Calculated properties

[PET-OMAD-S (machine-learned potential)] Cs2LiInF6 in P-3m1 (remark: without LO-TO splitting): top optical phonon = 503 cm⁻¹
[DFT-HSE06] Zr3HfCN3 in I4mm: volume = 12.1 Å³ per atom